Calculated properties

At the B2GP-PLYP-D3(BJ)//ωB97X-D3(BJ) level, the gas-phase dissociative ionization e⁻ + GaH3(OMe2) → GaH2(OMe2)⁺ + H + 2 e⁻ (remark: not checked against measurements) shows a thermodynamic threshold energy at 0 K of 8.84 eV.